When an ultrathin sheet of Li3AlGa2S6 (No. 5) (thickness 1 layer) is calculated with HSE06@PBE, the electron affinity (EA) is 3.89 eV.
We ran DFT (PBEsol) on a neutral Ga vacancy defect (Vac_Ga) (next to 4 N) in Ga3AlN3As (No. 156) (supercell of 32 atoms) and found that its density of states within about 0.4 eV of the Fermi energy is 0.097 states/eV per atom.
We ran DFT (PBE) on a (11-20) thin film of AsP (about 9 Å thick, with antimony in place of the outermost arsenic) and found that its work function Φ is 4.44 eV.
When Cd2Ta2O7 (Fd-3m) is calculated with DFT (PBE), the calculated largest spacing between adjacent energy levels near the Fermi level is 2.135 eV and the calculated electronic gap between occupied and empty levels is 2.135 eV. As measured, it has a band gap of 3.35 eV.
When Pb on the Sn site (Pb_Sn) in ZnSnF6 (No. 6) (substitution level 1/4) is calculated with PET-OMat-S (machine-learned potential), the substitution energy E_sub is 2.64 eV.
We ran PET-OMat-S (machine-learned potential) on a neutral Ni vacancy defect (Vac_Ni) (next to 8 Co, 2 Mn and 2 Ni) in MnCo4Ni3 (No. 115) (32-atom cell, μi = μi(pure element)) and found that its ΔEf is 1.87 eV.
When a neutral Pt interstitial (Pt_i) in Pt2S2SeTe (No. 156) (supercell of 24 atoms) is calculated with DFT (LDA), the density of states within about 0.4 eV of the Fermi energy is 0.337 states/eV per atom.
When the LiAg (10-10) surface (No. 166) (5.1 Å slab) is calculated with DFT (PBE), the mean nearest-neighbour distance is 2.716 Å, the film thickness t from the outermost nuclear positions is 4.782 Å and the shortest interatomic distance d_min is 2.580 Å.
We ran PBE+U on HfTi3O8 (No. 38) and found that its mean electronic dielectric constant ε∞ is 5.633 and its long-wavelength refractive index n∞ averaged over polarisation directions is 2.373.
We ran PET-OMat-S+D3(BJ) (machine-learned potential) on a neutral P-on-Cd antisite defect (P_Cd) (3-fold site) in KCd4P3 (No. 166) (biaxially strained by -3% in the (0001) plane, supercell of 32 atoms, pure-element chemical potentials) and found that its ΔEf is 1.11 eV.
When the Ti2CN (10-10) surface (No. 166) (4.4 Å slab) is calculated with DFT (PBE), the surface energy σ is 3.71 J/m².
When a sheet of MgCdCl2Br2 (Cm) (2 layers) is calculated with PBE+D3(BJ) (remark: doubtful), the electron affinity (EA) is 3.73 eV.